Simulation summary

BEEF-vdW, on RPBE's structures run on (110)-oriented tetragonal Co4Al3Si surface (P4/mmm) finished: ΔE_COOH* (BEEF-vdW) = -1.38 eV, BEEF-vdW adsorption energy of COOH relative to that of HCOO = 0.42 eV, ΔE_HCOO* (BEEF-vdW) = -1.80 eV
BEEF-vdW, on RPBE's structures run on NiAg6Au17 (Immm), (101) surface finished: ΔE_COOH* (BEEF-vdW) = -0.57 eV, BEEF-vdW adsorption energy of COOH relative to that of HCOO = 0.32 eV, ΔE_HCOO* (BEEF-vdW) = -0.88 eV
BEEF-vdW, on RPBE's structures run on Co4Al2CAs (P4mm), (001) surface, slab: large finished: ΔE_COOH* (BEEF-vdW) = -0.67 eV, ΔE_HCOO* (BEEF-vdW) = -0.33 eV, BEEF-vdW adsorption energy of COOH relative to that of HCOO = -0.34 eV